Calculated properties

AlH(CH3) on Al/Ni-terminated NiAl(110) + 1.2 iPr-dad/nm² precoverage, 1.64 nm² cell, iPr-dad: 1,4-diisopropyl-1,4-diazabutadiene | optB88-vdW//rev-vdW-DF2 (remark: the same calculation in rev-vdW-DF2 missed its lab check on clean surfaces) | E_f relative to Al(s) and CH4(g) -0.58 eV
an Al vacancy near the interface of Si3N4 on the polar faces of Al0.25Ga0.75N, 5.8 Å into the Al0.25Ga0.75N from interface 1, the metal face, (0001), of Al0.25Ga0.75N against Si3N4, at a site bonded to 4 N, Fermi level at the VBM of Al0.25Ga0.75N, against fcc Al | HISS (remark: one site in one model; not converged with the cell's size; a hybrid's energy for a metal is a doubtful reference; not checked against measurements) | ΔH_f (q = -3) 16.70 eV
extra carbon atom in an interstitial position near the Al2O3/SiC(0001) boundary (4H polytype), 3.1 Å into the amorphous Al2O3 from interface 1, the Si face, (0001), of 4H-SiC against Al2O3, bonded to 1 Al + 2 O at charge +2, bonded to 4 Al at charge -4, Fermi level at the VBM of 4H-SiC, against graphite | HSE06 (remark: one site in one model; not checked against measurements) | ΔH_f (q = 0) 4.01 eV | ΔH_f (q = -1) 5.86 eV
an O vacancy near the interface of amorphous Al2O3 on bixbyite In2O3(001), 3.0 Å into the amorphous Al2O3 from interface 1, at a site bonded to 3 Al, Fermi level at the VBM of bixbyite In2O3, against O2 molecules | HISS (remark: one site in one model; not checked against measurements) | ΔH_f (q = +1) 3.37 eV | ΔH_f (q = 0) 6.80 eV
Cp on Ir(100) | optB88-vdW//rev-vdW-DF2 (remark: the same calculation in rev-vdW-DF2 missed its lab check) | formation energy with CH4(g) and H2(g) as reference states 3.01 eV
SiH3SiHSiH3/PtSi(011) (b < a < c setting, Si-terminated) with 15.8 Si/nm² preadsorbed, 1.58 nm² of surface per periodic cell | RPBE//rev-vdW-DF2 (remark: the same calculation in rev-vdW-DF2 missed its lab check on clean surfaces; the surface itself rearranges; the layer rearranges into a lower form than its reference; the search may have missed a lower arrangement of the layer) | formation energy with SiH4(g) and H2(g) as reference states -0.23 eV | shift in adsorption energy vs. the clean surface (positive if weaker) 0.13 eV
germanium vacancy close to the interface between SiO2 and Si0.5Ge0.5(001) strained to the Si lattice constant, interface 2, 6.2 Å into the Si0.5Ge0.5, site coordinated by 2 Ge and 2 Si, Fermi level at the valence-band maximum of Si0.5Ge0.5, relative to Ge | HSE06 (remark: one site in one model; a nearby site is lower; a lower state of another sort isn't counted; not checked against measurements) | ΔH_f (q = -3) 5.19 eV
Rh(cyclo[CCHCHCHCH])(CH2CHCHCH2) adsorbed on Rh(100) | RPBE//rev-vdW-DF2 (remark: the same calculation in rev-vdW-DF2 missed its lab check; an adsorbate's ring lies on the surface, and has nearly left its metal) | formation energy referenced to solid Rh and gas-phase CH4 and H2 10.10 eV